Calculated properties

monoclinic Na3NpI7 [#8] by r2SCAN+rVV10 => formation energy relative to the convex hull 75 meV atom⁻¹
monoclinic MnTaO4 [#12] by r2SCAN + SOC => orbital magnetic moment of manganese with spins along [1 0 0.05] -0.026 μB
Hf2MnGa3 [P63/mmc] by r2SCAN + SOC => MAE density 1.12 MJ/m³, magnetic anisotropy energy (MAE) 0.69 meV per magnetic atom
wolframite-type ScTaO4 [P2/c], Co on Sc's site, in the growth that favours it most by r2SCAN with HSE06 band edges => formation energy with the Fermi level at midgap 0.41 eV